Relaxed structures from a DFT study of interstitial N at the threading edge (a-type) dislocation in GaN (P63mc)

They can include metastable forms and reference structures, such as a clean host or a free molecule. Learned potentials proposed many of the starting structures, and made any amorphous part.

The defect in the dipole's cell (Ga340N341, charge -2, net moment 1 μB), relaxed in r2SCAN:
681
Lattice="27.1075 0 -0.0001 1.6682 27.6389 -0.0003 0 0 10.3674" pbc="T T T"
Ga 16.211 0.195 0.001
Ga 12.823 0.386 0.006
Ga 9.427 0.597 -0.001
Ga 18.021 8.405 0
Ga 14.935 8.505 0.001
Ga 16.53 11.244 0.004
Ga 13.53 11.436 0.001
Ga 18.067 13.962 0.005
Ga 15.087 14.188 0.008
Ga 12.107 14.407 0.005
Ga 9.102 14.582 -0.001
Ga 16.65 16.916 0.016
Ga 13.675 17.156 0.019
Ga 10.652 17.322 0.01
Ga 7.583 17.403 0.001
Ga 15.354 19.884 0.036
Ga 12.287 20.052 0.02
Ga 9.172 20.153 0.008
Ga 14.177 22.693 0.024
Ga 7.641 22.923 0.001
Ga 10.89 22.857 0.01
Ga 19.531 25.03 0.003
Ga 16.085 25.245 0.018
Ga 12.685 25.465 0.01
Ga 9.325 25.632 0.003
Ga 5.135 6.467 0.068
N 19.114 21.295 0.122
Ga 17.521 22.463 0.13
Ga 18.27 19.526 0.16
N 20.947 19.487 1.816
N 22.774 5.657 1.948
N 26.003 5.78 1.946
N 2.123 5.975 1.945
N 9.911 6.015 1.935
N 5.271 6.369 1.927
N 18.024 8.412 1.946
N 21.129 8.401 1.941
N 14.942 8.518 1.947
N 24.228 8.489 1.937
N 11.911 8.708 1.939
N 27.28 8.677 1.933
N 3.122 8.968 1.914
N 8.997 9.007 1.892
N 6.042 9.24 1.865
N 19.583 11.172 1.935
N 22.635 11.218 1.928
N 16.541 11.257 1.943
N 25.647 11.406 1.928
N 13.546 11.46 1.944
N 1.512 11.662 1.924
N 10.586 11.703 1.93
N 4.5 11.884 1.914
N 7.582 11.895 1.918
N 21.106 13.928 1.914
N 18.072 13.967 1.934
N 24.094 14.129 1.917
N 15.1 14.206 1.95
N 12.123 14.434 1.946
N 27.07 14.383 1.923
N 2.971 14.583 1.926
N 9.113 14.605 1.937
N 6.041 14.655 1.931
N 19.595 16.599 1.885
N 22.547 16.824 1.892
N 25.506 17.107 1.912
N 1.42 17.3 1.926
N 4.492 17.403 1.935
N 7.583 17.416 1.943
N 23.846 19.822 1.885
N 26.886 19.997 1.917
N 2.891 20.123 1.934
N 6.03 20.179 1.945
N 21.547 22.35 1.909
N 24.919 22.585 1.925
N 28.224 22.756 1.937
N 4.389 22.881 1.948
N 22.98 25.125 1.948
N 26.396 25.314 1.943
N 2.661 25.487 1.949
N 19.547 0.129 1.959
N 16.214 0.174 1.969
N 22.918 0.234 1.952
N 12.816 0.366 1.971
N 26.311 0.399 1.951
N 2.603 0.584 1.958
N 9.418 0.561 1.969
N 6.016 0.749 1.973
N 17.911 2.877 1.958
N 21.195 2.882 1.954
N 14.614 2.962 1.963
N 24.518 2.984 1.952
N 0.774 3.143 1.954
N 11.254 3.144 1.965
N 4.201 3.354 1.966
N 7.821 3.38 1.959
N 19.561 5.619 1.951
N 16.357 5.664 1.954
N 13.147 5.793 1.953
N 16.651 16.93 1.957
N 13.678 17.175 1.961
N 10.655 17.339 1.951
N 15.328 19.888 1.973
N 12.271 20.059 1.963
N 9.165 20.157 1.954
N 17.387 22.478 2.031
N 14.127 22.684 1.977
N 10.872 22.847 1.967
N 7.633 22.912 1.958
N 19.525 24.999 1.974
N 16.056 25.25 1.98
N 12.671 25.444 1.973
N 6.008 25.626 1.96
N 9.321 25.61 1.968
N 18.278 19.567 2.057
Ga 19.817 21.083 2.3
Ga 22.473 18.657 2.514
Ga 23.301 21.598 2.536
Ga 16.244 2.025 2.591
Ga 19.548 1.979 2.585
Ga 22.877 2.071 2.583
Ga 12.891 2.202 2.596
Ga 26.238 2.228 2.584
Ga 2.537 2.423 2.588
Ga 9.511 2.388 2.61
Ga 6.018 2.631 2.601
Ga 17.944 4.72 2.59
Ga 21.175 4.724 2.586
Ga 14.713 4.806 2.592
Ga 24.423 4.819 2.583
Ga 0.58 4.975 2.576
Ga 11.475 4.98 2.594
Ga 3.901 5.202 2.557
Ga 16.446 7.502 2.594
Ga 19.571 7.457 2.591
Ga 22.705 7.495 2.587
Ga 13.354 7.628 2.596
Ga 25.82 7.614 2.585
Ga 1.771 7.799 2.581
Ga 10.32 7.826 2.595
Ga 4.702 8.084 2.552
Ga 18.038 10.243 2.593
Ga 21.121 10.232 2.587
Ga 24.194 10.323 2.583
Ga 14.983 10.353 2.597
Ga 11.983 10.547 2.592
Ga 27.217 10.515 2.58
Ga 3.08 10.777 2.577
Ga 9.031 10.826 2.586
Ga 6.04 10.998 2.583
Ga 19.581 12.992 2.586
Ga 22.649 13.039 2.577
Ga 16.526 13.081 2.598
Ga 25.653 13.242 2.575
Ga 13.544 13.298 2.598
Ga 1.524 13.489 2.579
Ga 10.57 13.525 2.594
Ga 4.523 13.682 2.586
Ga 7.567 13.692 2.588
Ga 21.123 15.731 2.564
Ga 18.047 15.776 2.591
Ga 15.099 16.044 2.608
Ga 24.101 15.96 2.562
Ga 27.07 16.218 2.572
Ga 12.121 16.267 2.603
Ga 2.981 16.402 2.582
Ga 9.101 16.423 2.597
Ga 6.041 16.471 2.589
Ga 19.598 18.355 2.574
Ga 25.414 18.945 2.557
Ga 13.756 19.017 2.613
Ga 1.365 19.13 2.574
Ga 4.473 19.231 2.584
Ga 7.593 19.243 2.593
Ga 10.696 19.169 2.603
Ga 15.744 21.704 2.59
Ga 26.619 21.811 2.56
Ga 12.464 21.888 2.597
Ga 2.783 21.951 2.575
Ga 6.019 22.011 2.586
Ga 9.238 21.99 2.594
Ga 17.712 24.23 2.6
Ga 21.284 24.161 2.556
Ga 24.736 24.402 2.561
Ga 14.317 24.506 2.596
Ga 28.123 24.581 2.573
Ga 4.363 24.718 2.582
Ga 10.961 24.683 2.596
Ga 7.661 24.752 2.59
Ga 19.536 26.87 2.586
Ga 22.92 26.961 2.579
Ga 16.137 27.073 2.592
Ga 26.32 27.14 2.578
Ga 2.612 27.32 2.583
Ga 12.745 27.277 2.601
Ga 6.009 27.479 2.587
Ga 9.35 27.462 2.595
Ga 8.385 5.074 2.693
Ga 7.448 8.348 2.696
Ga 16.723 18.767 2.658
N 22.515 18.606 4.439
N 20.004 21.105 4.41
N 19.552 1.999 4.549
N 22.876 2.094 4.543
N 26.23 2.255 4.542
N 17.95 4.728 4.545
N 21.176 4.734 4.541
N 14.726 4.814 4.546
N 24.416 4.83 4.536
N 0.553 4.979 4.531
N 11.489 4.991 4.541
N 3.825 5.187 4.515
N 8.29 5.17 4.517
N 16.453 7.496 4.539
N 19.574 7.454 4.536
N 22.704 7.491 4.531
N 13.369 7.615 4.535
N 25.811 7.604 4.526
N 1.747 7.783 4.519
N 10.35 7.804 4.519
N 4.652 8.117 4.468
N 7.44 8.071 4.494
N 18.036 10.231 4.534
N 21.124 10.22 4.528
N 14.977 10.337 4.537
N 24.202 10.307 4.523
N 11.979 10.533 4.531
N 27.225 10.495 4.521
N 3.082 10.771 4.508
N 9.018 10.783 4.515
N 6.045 10.961 4.5
N 19.579 12.975 4.523
N 22.662 13.019 4.512
N 16.512 13.061 4.534
N 25.672 13.218 4.514
N 13.536 13.284 4.54
N 1.539 13.471 4.516
N 10.557 13.503 4.532
N 4.532 13.663 4.516
N 7.561 13.673 4.519
N 18.033 15.75 4.521
N 21.13 15.705 4.49
N 24.12 15.931 4.497
N 12.116 16.248 4.546
N 27.085 16.196 4.513
N 2.991 16.386 4.522
N 9.096 16.409 4.536
N 6.043 16.458 4.528
N 19.59 18.326 4.481
N 25.426 18.922 4.499
N 1.37 19.119 4.52
N 4.475 19.224 4.532
N 7.593 19.236 4.541
N 23.308 21.6 4.508
N 26.617 21.818 4.523
N 2.782 21.959 4.535
N 6.019 22.016 4.545
N 21.278 24.208 4.533
N 24.734 24.433 4.527
N 28.121 24.607 4.536
N 4.364 24.738 4.546
N 22.921 26.988 4.545
N 26.319 27.172 4.54
N 2.61 27.35 4.545
N 16.247 2.047 4.554
N 12.899 2.228 4.557
N 9.508 2.421 4.57
N 2.524 2.452 4.552
N 6.008 2.669 4.574
N 15.103 16.039 4.552
N 16.755 18.782 4.592
N 13.763 18.999 4.562
N 10.697 19.157 4.551
N 15.691 21.694 4.568
N 12.457 21.888 4.563
N 9.237 21.993 4.554
N 17.729 24.315 4.573
N 14.311 24.536 4.57
N 10.956 24.703 4.563
N 7.66 24.767 4.554
N 19.536 26.903 4.56
N 16.139 27.114 4.56
N 12.743 27.308 4.565
N 6.008 27.504 4.557
N 9.346 27.488 4.564
Ga 22.549 16.811 5.139
Ga 20.962 19.481 5.069
Ga 23.822 19.801 5.133
Ga 21.437 22.324 5.084
Ga 24.889 22.598 5.141
Ga 19.544 0.147 5.174
Ga 16.211 0.2 5.185
Ga 22.913 0.255 5.171
Ga 12.815 0.4 5.192
Ga 26.307 0.428 5.173
Ga 2.604 0.617 5.177
Ga 9.421 0.604 5.195
Ga 6.021 0.783 5.184
Ga 17.91 2.89 5.179
Ga 21.193 2.897 5.174
Ga 14.612 2.982 5.182
Ga 24.513 3.002 5.172
Ga 0.766 3.164 5.173
Ga 11.255 3.176 5.18
Ga 4.196 3.387 5.183
Ga 7.84 3.47 5.202
Ga 19.561 5.622 5.178
Ga 16.357 5.665 5.18
Ga 22.771 5.662 5.174
Ga 13.146 5.79 5.178
Ga 25.993 5.783 5.17
Ga 2.084 5.976 5.17
Ga 9.894 6.007 5.167
Ga 18.021 8.404 5.184
Ga 21.129 8.395 5.179
Ga 14.937 8.505 5.186
Ga 24.229 8.48 5.176
Ga 11.907 8.688 5.18
Ga 27.279 8.66 5.174
Ga 8.951 8.931 5.179
Ga 3.114 8.962 5.168
Ga 6.09 9.163 5.17
Ga 16.53 11.243 5.189
Ga 19.581 11.162 5.182
Ga 22.643 11.207 5.175
Ga 13.533 11.441 5.187
Ga 25.661 11.388 5.171
Ga 1.527 11.644 5.171
Ga 10.561 11.666 5.183
Ga 4.522 11.851 5.175
Ga 7.578 11.857 5.172
Ga 21.112 13.92 5.171
Ga 18.064 13.956 5.187
Ga 24.109 14.112 5.163
Ga 15.093 14.198 5.193
Ga 12.108 14.409 5.191
Ga 27.086 14.363 5.167
Ga 2.987 14.561 5.174
Ga 6.045 14.634 5.178
Ga 9.102 14.58 5.185
Ga 19.597 16.6 5.175
Ga 16.675 16.935 5.212
Ga 25.511 17.088 5.156
Ga 13.679 17.159 5.203
Ga 1.427 17.284 5.17
Ga 10.653 17.32 5.195
Ga 4.497 17.391 5.178
Ga 7.583 17.402 5.186
Ga 18.386 19.624 5.192
Ga 15.351 19.883 5.239
Ga 12.286 20.049 5.205
Ga 26.873 19.989 5.159
Ga 2.887 20.121 5.173
Ga 6.031 20.176 5.183
Ga 9.171 20.152 5.192
Ga 14.12 22.706 5.215
Ga 28.213 22.772 5.164
Ga 4.388 22.894 5.176
Ga 7.637 22.923 5.185
Ga 10.877 22.859 5.195
Ga 19.524 25.029 5.187
Ga 22.96 25.133 5.161
Ga 16.047 25.295 5.211
Ga 26.384 25.339 5.166
Ga 2.659 25.515 5.173
Ga 12.673 25.475 5.196
Ga 6.013 25.649 5.18
Ga 9.322 25.635 5.188
Ga 5.038 6.456 5.262
Ga 17.224 22.617 5.307
N 21.011 19.462 7.003
N 19.547 0.127 7.142
N 22.916 0.23 7.135
N 26.309 0.397 7.134
N 2.602 0.582 7.142
N 17.912 2.877 7.142
N 21.194 2.881 7.137
N 14.615 2.962 7.147
N 24.515 2.982 7.135
N 0.769 3.14 7.138
N 11.257 3.147 7.149
N 19.562 5.619 7.134
N 16.362 5.664 7.138
N 22.772 5.658 7.131
N 13.162 5.791 7.139
N 25.994 5.779 7.129
N 2.098 5.971 7.13
N 9.976 6.016 7.119
N 5.178 6.369 7.1
N 18.026 8.414 7.129
N 21.129 8.402 7.125
N 14.947 8.522 7.131
N 24.227 8.49 7.121
N 11.927 8.72 7.121
N 27.279 8.677 7.116
N 3.119 8.974 7.093
N 8.978 8.979 7.101
N 6.101 9.17 7.079
N 19.584 11.175 7.119
N 22.635 11.22 7.113
N 16.543 11.263 7.127
N 25.649 11.405 7.111
N 13.55 11.47 7.129
N 1.516 11.663 7.108
N 10.574 11.693 7.12
N 4.521 11.861 7.102
N 7.585 11.885 7.1
N 21.106 13.935 7.1
N 18.076 13.978 7.117
N 24.098 14.123 7.099
N 15.111 14.228 7.134
N 12.123 14.434 7.131
N 27.073 14.382 7.107
N 2.979 14.574 7.111
N 6.044 14.65 7.115
N 9.113 14.602 7.122
N 19.598 16.618 7.085
N 22.558 16.81 7.068
N 16.689 16.985 7.147
N 25.511 17.105 7.096
N 13.687 17.181 7.143
N 1.425 17.297 7.11
N 10.66 17.338 7.136
N 4.496 17.401 7.119
N 7.586 17.414 7.127
N 18.388 19.763 7.117
N 23.866 19.816 7.068
N 26.896 19.997 7.099
N 2.896 20.123 7.118
N 12.286 20.059 7.148
N 6.034 20.178 7.129
N 9.171 20.157 7.139
N 21.517 22.337 7.068
N 17.372 22.508 7.142
N 24.922 22.589 7.1
N 28.225 22.757 7.119
N 4.391 22.881 7.132
N 7.636 22.913 7.142
N 22.975 25.112 7.128
N 26.395 25.313 7.126
N 2.661 25.487 7.133
N 6.01 25.629 7.144
N 16.214 0.174 7.153
N 12.816 0.368 7.155
N 9.41 0.593 7.16
N 6.017 0.759 7.158
N 4.19 3.353 7.151
N 7.805 3.456 7.163
N 15.352 19.907 7.166
N 14.129 22.69 7.166
N 10.875 22.848 7.152
N 19.53 25 7.158
N 16.056 25.255 7.168
N 12.667 25.455 7.157
N 9.322 25.616 7.153
Ga 4.695 8.094 7.745
Ga 24.11 15.95 7.744
Ga 19.596 18.393 7.714
Ga 22.522 18.625 7.706
Ga 25.433 18.942 7.742
Ga 20.1 21.046 7.655
Ga 23.335 21.592 7.7
Ga 26.626 21.81 7.739
Ga 21.287 24.166 7.742
Ga 24.739 24.402 7.746
Ga 16.244 2.025 7.775
Ga 19.548 1.978 7.77
Ga 22.875 2.068 7.766
Ga 12.887 2.205 7.78
Ga 26.235 2.226 7.767
Ga 2.533 2.42 7.771
Ga 9.481 2.453 7.789
Ga 6.027 2.652 7.78
Ga 17.946 4.72 7.774
Ga 21.174 4.724 7.77
Ga 14.718 4.806 7.776
Ga 24.419 4.818 7.767
Ga 0.566 4.972 7.764
Ga 11.474 4.98 7.781
Ga 3.863 5.192 7.76
Ga 8.216 5.323 7.839
Ga 16.449 7.503 7.778
Ga 19.572 7.457 7.774
Ga 22.705 7.495 7.771
Ga 13.359 7.627 7.778
Ga 25.819 7.614 7.769
Ga 1.77 7.799 7.763
Ga 10.337 7.824 7.766
Ga 7.461 8.008 7.826
Ga 18.039 10.245 7.777
Ga 21.121 10.233 7.771
Ga 24.194 10.323 7.767
Ga 14.984 10.357 7.78
Ga 27.219 10.514 7.764
Ga 11.984 10.554 7.775
Ga 3.084 10.778 7.763
Ga 9.013 10.782 7.769
Ga 6.067 10.94 7.756
Ga 19.581 12.996 7.77
Ga 22.648 13.041 7.761
Ga 16.529 13.089 7.782
Ga 25.657 13.239 7.759
Ga 13.553 13.31 7.781
Ga 1.527 13.488 7.763
Ga 10.568 13.517 7.777
Ga 4.532 13.665 7.767
Ga 7.568 13.679 7.771
Ga 21.127 15.738 7.753
Ga 18.052 15.786 7.783
Ga 15.123 16.075 7.789
Ga 27.075 16.216 7.755
Ga 12.13 16.268 7.787
Ga 2.986 16.396 7.765
Ga 9.105 16.421 7.78
Ga 6.045 16.466 7.773
Ga 16.816 18.857 7.798
Ga 13.777 19.019 7.803
Ga 1.373 19.128 7.757
Ga 4.477 19.229 7.768
Ga 7.598 19.242 7.777
Ga 10.705 19.169 7.786
Ga 15.747 21.714 7.813
Ga 12.467 21.888 7.792
Ga 2.786 21.951 7.758
Ga 6.021 22.012 7.77
Ga 9.24 21.99 7.78
Ga 17.731 24.244 7.8
Ga 14.313 24.515 7.789
Ga 28.124 24.581 7.757
Ga 4.364 24.719 7.765
Ga 10.961 24.687 7.782
Ga 7.663 24.755 7.774
Ga 19.537 26.875 7.772
Ga 22.92 26.957 7.758
Ga 16.136 27.077 7.788
Ga 26.32 27.139 7.761
Ga 2.611 27.319 7.766
Ga 12.736 27.294 7.785
Ga 6.012 27.484 7.77
Ga 9.352 27.473 7.778
N 19.558 18.394 9.635
N 22.531 18.596 9.628
N 20.299 21.217 9.603
N 16.247 2.045 9.739
N 19.553 2.003 9.732
N 22.88 2.102 9.726
N 12.901 2.22 9.742
N 26.234 2.26 9.726
N 9.513 2.415 9.749
N 2.53 2.457 9.736
N 17.95 4.729 9.729
N 21.177 4.737 9.725
N 14.726 4.813 9.731
N 24.42 4.834 9.721
N 0.565 4.984 9.719
N 11.488 4.988 9.735
N 3.858 5.202 9.72
N 8.278 5.162 9.708
N 16.452 7.497 9.723
N 19.573 7.455 9.72
N 22.703 7.493 9.715
N 13.366 7.615 9.719
N 25.81 7.606 9.709
N 1.746 7.785 9.701
N 10.344 7.797 9.702
N 7.408 8.044 9.709
N 4.643 8.118 9.66
N 18.036 10.232 9.717
N 21.124 10.222 9.711
N 14.978 10.337 9.72
N 24.2 10.309 9.706
N 11.977 10.528 9.716
N 27.224 10.495 9.704
N 3.08 10.77 9.694
N 9.011 10.78 9.7
N 6.042 10.98 9.673
N 19.578 12.979 9.706
N 22.658 13.025 9.696
N 16.515 13.064 9.718
N 25.672 13.217 9.698
N 13.532 13.277 9.722
N 1.539 13.471 9.701
N 10.555 13.501 9.715
N 4.53 13.667 9.698
N 7.561 13.676 9.703
N 21.124 15.722 9.677
N 18.037 15.758 9.707
N 24.124 15.927 9.68
N 15.087 16.021 9.728
N 12.112 16.246 9.729
N 27.087 16.196 9.696
N 2.992 16.388 9.705
N 9.096 16.41 9.72
N 6.043 16.459 9.712
N 16.724 18.741 9.73
N 25.435 18.922 9.684
N 13.757 18.995 9.745
N 1.375 19.119 9.704
N 4.477 19.225 9.715
N 7.594 19.237 9.725
N 10.696 19.159 9.734
N 23.379 21.609 9.674
N 26.638 21.819 9.704
N 2.789 21.96 9.718
N 6.022 22.017 9.728
N 9.242 21.994 9.738
N 21.319 24.245 9.716
N 24.747 24.441 9.713
N 28.127 24.61 9.72
N 4.366 24.738 9.73
N 10.961 24.701 9.747
N 7.662 24.766 9.738
N 19.543 26.908 9.744
N 22.932 27.009 9.724
N 26.324 27.179 9.723
N 12.748 27.301 9.748
N 2.613 27.353 9.729
N 6.009 27.504 9.74
N 9.347 27.485 9.748
N 6.013 2.663 9.756
N 15.754 21.698 9.774
N 12.475 21.889 9.752
N 17.756 24.289 9.763
N 14.323 24.531 9.754
N 16.147 27.094 9.751
Ga 7.852 3.458 10.346
Ga 9.871 5.995 10.323
Ga 8.926 8.922 10.322
Ga 6.088 9.186 10.309
Ga 24.109 14.11 10.348
Ga 19.593 16.644 10.341
Ga 22.558 16.804 10.333
Ga 25.514 17.087 10.34
Ga 20.98 19.451 10.284
Ga 23.836 19.801 10.323
Ga 26.881 19.99 10.345
Ga 21.655 22.414 10.336
Ga 24.933 22.607 10.334
Ga 28.225 22.775 10.349
Ga 22.983 25.168 10.35
Ga 19.548 0.152 10.358
Ga 22.92 0.266 10.355
Ga 26.311 0.433 10.357
Ga 2.608 0.621 10.361
Ga 6.023 0.781 10.364
Ga 17.909 2.89 10.362
Ga 21.195 2.899 10.358
Ga 14.612 2.979 10.364
Ga 24.517 3.007 10.356
Ga 0.772 3.168 10.357
Ga 11.255 3.17 10.357
Ga 4.208 3.392 10.364
Ga 19.561 5.623 10.362
Ga 16.357 5.665 10.364
Ga 22.773 5.663 10.358
Ga 13.144 5.789 10.356
Ga 26 5.786 10.355
Ga 2.107 5.983 10.353
Ga 21.129 8.396 10.363
Ga 24.229 8.482 10.359
Ga 11.897 8.682 10.361
Ga 27.279 8.66 10.357
Ga 3.111 8.96 10.355
Ga 19.581 11.165 10.365
Ga 22.641 11.211 10.359
Ga 25.66 11.387 10.355
Ga 1.525 11.644 10.354
Ga 10.558 11.662 10.357
Ga 4.518 11.857 10.351
Ga 7.577 11.86 10.351
Ga 21.108 13.93 10.354
Ga 27.086 14.362 10.351
Ga 2.986 14.563 10.356
Ga 6.045 14.635 10.36
Ga 1.428 17.285 10.353
Ga 4.497 17.391 10.361
Ga 2.89 20.121 10.357
Ga 6.032 20.177 10.366
Ga 4.393 22.895 10.359
Ga 26.394 25.347 10.351
Ga 2.663 25.517 10.357
Ga 6.015 25.649 10.363
